Calculated properties

rhombohedral O6 Pt1 Sc2 Sn1 (space group R3, No. 146)
functional: r²SCAN
mass per unit volume: 6.790 g cm⁻³
average distance from each atom to its closest neighbor: 2.070 Å
lattice constant a: 5.367 Å
unit-cell edge length c: 14.70 Å
mean Sc-site bond distance (CN = 6): 2.143 Å

rhombohedral In2 O6 Pb1 Zr1 (space group R3, No. 146), on the lattice of Sc2PbZrO6
functional: GW (G0W0@r2SCAN)
computed smallest direct gap: 4.379 eV
optical transition energy (median): 8.571 eV

rhombohedral Fe3 Ir1 Si4 (space group R3, No. 146)
functional: GGA-PBEsol
incompressibility: 235 GPa

Cl2 Zn1, 2D slab, +0.75% biaxial strain in its plane
functional: GGA-PBEsol
strain energy: 0.099 meV per atom
mean in-plane stress (σxx + σyy)/2 (negative in compression): 0.457 N/m

hexagonal Ag2 Ba1 Ga3 (space group P6/mmm, No. 191)
functional: r²SCAN
remark: doubtful
DOS near EF (about ±0.2 eV): 0.385 states/eV per atom

trigonal Al2 B1 In3 Sb6 (space group P3m1, No. 156)
functional: MACE-MPA-0 (machine-learned potential)
remark: without LO-TO splitting
highest phonon wavenumber at q = 0 (without LO–TO splitting): 469 cm⁻¹

orthorhombic Mo1 Nb1 S4 (space group Pmma, No. 51)
functional: rVV10
incompressibility: 54 GPa

tetragonal Ga1 N4 Ti8 (space group I4/m, No. 87)
functional: MACE-MPA-0 (machine-learned potential)
remark: without LO-TO splitting
highest phonon wavenumber at q = 0 (without LO–TO splitting): 586 cm⁻¹